Computed values

W (Pm-3n), A15 structure, in tension along [100], other stresses relaxed by DFT (r2SCAN) (remark: past the first instability in r2SCAN) → true tensile stress (at 30% tensile strain) 48.9 GPa, true tensile stress (at 32.5% tensile strain) 49.0 GPa, true tensile stress (at 35% tensile strain) 48.7 GPa, true tensile stress (at 37.5% tensile strain) 48.3 GPa, true tensile stress (at 40% tensile strain) 47.5 GPa